LiBC (P63/mmc), ion: Li, by: vacancy, directions: 1 | a search for hops corrected in HSE06 (with a learned potential, which alone relaxed some or all structures) | Li vacancy migration barrier along the lowest-energy path (HSE06): 0.83 eV